Crystal	Space group	Case	Method	Result
tetragonal Zn2Au2Th	I4/mmm, tetragonal	-	GGA-PBEsol	average volume per atom 19.8 Å³ per atom
orthorhombic NiMoB2(0 0 1) surface	Pnma, orthorhombic	NSP calculation	r2SCAN meta-GGA	vacuum work function 4.95 eV
PaTe	R-3m	-	r2SCAN meta-GGA	maximum local moment m_max 1.58 Bohr magnetons; saturation magnetization 0.00 T; magnitude of the spin polarization at the Fermi level 0.0 %; E(lowest non-FM order) − E(FM) -87 meV per magnetic atom
triclinic Cu2TaRb5P4	P-1, triclinic	temperature: 300	r2SCAN meta-GGA	largest principal value of the r2SCAN BTE lattice thermal conductivity tensor at room temperature 0.75 W/m·K; κL (avg., isotopically pure, 300 K, r2SCAN-BTE) 0.56 W/m·K; proportion of heat-carrying phonon scattering due to four-phonon interactions in an r2SCAN BTE calculation at room temperature 9 %; mean free path above which phonons carry half of the heat at room temperature (Boltzmann transport, r²SCAN) 13.6 nm
CdGeO3 ilmenite	R-3	-	r2SCAN meta-GGA	electron DOS mass 0.23 m₀; electron effective mass in the lightest direction 0.22 m₀; largest principal value of the conduction-band effective mass tensor 0.24 m₀; energy of the next band above the CBM at the same k-point, relative to the CBM 4.30 eV; DOS effective mass md* for holes 11.23 m₀; hole effective mass in the lightest direction 2.33 m₀
orthorhombic NiZr3O	Cmcm, orthorhombic	-	r2SCAN meta-GGA	ρ(300 K) 68.4 μΩ cm
orthorhombic AgSrAsO4	Cmcm, orthorhombic	-	HSE06 hybrid DFT	formation enthalpy -1.71 eV atom⁻¹
orthorhombic PtIrTc	Cmcm, orthorhombic	-	r2SCAN meta-GGA	reflectivity at 58.4 nm (TDDFT) 32.8 %; reflectivity at 30.4 nm (TDDFT) 1.44 %; TDDFT absorption depth at 58.4 nm 3.6 nm; TDDFT absorption depth at 30.4 nm 12.8 nm